B in place of Al or Ga at the interface of Al0.5Ga0.5As on GaAs(001) (1.56×10¹⁴ per cm²) was studied in DFT (r2SCAN), where its energy for Ga-site substitution in the GaAs interior with respect to the main interfacial site equals 0.00 eV, its energy with respect to the principal interfacial site when replacing Ga in the eighth atomic plane of GaAs equals 0.00 eV, its energy on the Ga site in the fourth atomic layer of GaAs relative to the main interface site equals 0.00 eV, its dopant energy on the Ga lattice site in the second GaAs atomic layer from the interface, relative to the primary interface site equals 0.02 eV, its energy on the Ga site in the first atomic layer of Al0.5Ga0.5As relative to the main interface site equals 0.07 eV and its energy on the Al site in the first atomic layer of Al0.5Ga0.5As relative to the main interface site equals 0.02 eV. interstitial hydrogen impurity at the interface between Al(001) and arsenic-terminated GaAs(001) (2D concentration of 1.56×10¹⁴ atoms per cm²) was studied in DFT (r2SCAN) (remark: an idealized interface; this method failed its lab check on Si and Ge), where its relative energy of an interstitial in the bulk of GaAs (main interface site as zero) equals 1.80 eV, its interfacial interstitial energy relative to the main interface site equals 0.00 eV and its energy change on moving from the main interface site to an interstitial site in the bulk of aluminum equals 0.68 eV. Within DFT (r2SCAN), NiSi(001)/Si(001) interface with Bi substituted for Si (2D concentration of 1.12×10¹⁴ atoms per cm²) (remark: the contact is strongly strained; a lone dopant may differ; an idealized interface; this method failed its lab check) is found to have an energy for Si-site substitution in the NiSi interior with respect to the main interfacial site of 2.34 eV. N in place of Ge or Si at the interface of Ge on Si(001) (1.69×10¹⁴ per cm²) was studied in DFT (r2SCAN) (remark: another sort of site lies lower), where its energy on the substitutional site in the interior of Si relative to the main interface site equals 0.04 eV, its energy change on moving from the main interface site to an interstitial site in the bulk of silicon equals -0.16 eV, its energy at the substitutional site in the sixth Si atomic layer relative to the main interface site equals 0.08 eV, its solute energy relative to the main interface site (Si site, third atomic layer on the Si side) equals 0.00 eV, its interfacial interstitial energy relative to the main interface site equals -0.23 eV and its energy at the substitutional site in the second Si atomic layer relative to the main interface site equals 0.00 eV. Within hybrid DFT (HSE06), Ge in place of Si at the interface of C54-TiSi2(111) on Si(001) (1.12×10¹⁴ per cm²) (remark: an idealized interface; the same calculation in r2SCAN failed its lab check) is found to have an energy on the substitutional site in the interior of Si relative to the main interface site of 0.03 eV, a solute energy relative to the main interface site (Si site, third atomic layer on the Si side) of 0.01 eV, an energy at the substitutional site in the second Si atomic layer relative to the main interface site of 0.00 eV and an energy required to move the impurity from the main interface site to a substitutional Si site in bulk C54-TiSi2 of 0.31 eV. Within hybrid DFT (HSE06), TiN(001)/In0.5Ga0.5As(001) heterojunction with Te replacing As at the interface (2D concentration of 1.44×10¹⁴ atoms per cm²) (remark: an idealized interface; the same calculation in r2SCAN failed its lab check on Si and Ge) is found to have an energy for As-site substitution in the In0.5Ga0.5As interior with respect to the main interfacial site of 1.18 eV, an energy on the As site in the third In0.5Ga0.5As atomic layer relative to the main interface site of 0.81 eV and an energy on the As site in the first atomic layer of In0.5Ga0.5As relative to the main interface site of 0.00 eV. Within DFT (r2SCAN), NiGe(212)/Ge(001) contact with B dopant atoms on interfacial Ge sites (2D concentration of 1.55×10¹⁴ atoms per cm²) (remark: the contact is strongly strained; an idealized interface; this method failed its lab check) is found to have an energy on the substitutional site in the interior of Ge relative to the main interface site of 0.36 eV, a substitutional impurity energy in the seventh atomic plane of germanium, referenced to the principal interface site of 0.28 eV, a solute energy relative to the main interface site (Ge site, third atomic layer on the Ge side) of 0.10 eV, an energy at the substitutional site in the second Ge atomic layer relative to the main interface site of 0.09 eV, a ΔE vs. main interface site (Ge site, atomic layer 1 of Ge) of 0.31 eV and a dopant energy on the Ge lattice site in the second NiGe atomic layer from the interface, relative to the primary interface site of 0.00 eV. Within hybrid DFT (HSE06), TiN(111)/Si(111) interface with B substituted for Si (2D concentration of 1.95×10¹⁴ atoms per cm²) (remark: a lone dopant may differ; an idealized interface; the same calculation in r2SCAN failed its lab check) is found to have an energy on the substitutional site in the interior of Si relative to the main interface site of 2.18 eV, a solute energy relative to the main interface site (Si site, third atomic layer on the Si side) of 0.85 eV and an energy at the substitutional site in the second Si atomic layer relative to the main interface site of 0.00 eV. Ti impurity at the Ni site of the NiGe(001)/Ge(001) heterointerface (2D concentration of 1.03×10¹⁴ atoms per cm²) was studied in hybrid DFT (HSE06) (remark: the contact is strongly strained; an idealized interface; the same calculation in r2SCAN failed its lab check), where its energy on the Ni site in the fifth atomic layer of NiGe relative to the main interface site equals 0.00 eV and its energy for Ni-site substitution in the NiGe interior with respect to the main interfacial site equals 1.32 eV. Within DFT (r2SCAN), Sn in place of Si at the interface of Ti5Si3(0001) on Si(111) (1.95×10¹⁴ per cm²) (remark: another sort of site lies lower; the contact is strongly strained; a lone dopant may differ; an idealized interface; this method failed its lab check) is found to have an energy on the substitutional site in the interior of Si relative to the main interface site of 0.73 eV, an energy at the substitutional site in the sixth Si atomic layer relative to the main interface site of 0.68 eV, a solute energy relative to the main interface site (Si site, third atomic layer on the Si side) of 0.50 eV, an energy at the substitutional site in the second Si atomic layer relative to the main interface site of 0.00 eV, a ΔE vs. main interface site (Si site, atomic layer 1 of Si) of 0.32 eV and an energy for Si-site substitution in the Ti5Si3 interior with respect to the main interfacial site of 1.02 eV. Within hybrid DFT (HSE06), TiSi(111)/Si(001) contact with C dopant atoms on interfacial Si sites (2D concentration of 1.12×10¹⁴ atoms per cm²) (remark: another sort of site lies lower; an idealized interface; the same calculation in r2SCAN failed its lab check) is found to have an energy on the substitutional site in the interior of Si relative to the main interface site of 1.04 eV, a solute energy relative to the main interface site (Si site, third atomic layer on the Si side) of 0.20 eV, an energy at the substitutional site in the second Si atomic layer relative to the main interface site of 0.02 eV, an energy on the Si site in the first atomic layer of TiSi relative to the main interface site of 0.00 eV and an energy for Si-site substitution in the TiSi interior with respect to the main interfacial site of 1.62 eV. Within hybrid DFT (HSE06), interfacial O interstitial, NiGe(101) on Ge(111) (2D concentration of 1.79×10¹⁴ atoms per cm²) (remark: another sort of site lies lower; an idealized interface; the same calculation in r2SCAN failed its lab check) is found to have an energy change on moving from the main interface site to an interstitial site in the bulk of germanium of 0.65 eV, an energy on the Ge site in the first atomic layer of NiGe relative to the main interface site of -0.19 eV, an interfacial interstitial energy relative to the main interface site of 0.00 eV and a relative energy of an interstitial in the bulk of NiGe (main interface site as zero) of 2.02 eV.